{"formula": "Hg8 Te9 Zn1", "sg": "No. 5", "xc": "a fit to the RPA's screening (on r²SCAN's bands)", "inverse range of the screening [Å⁻¹]": 1.18}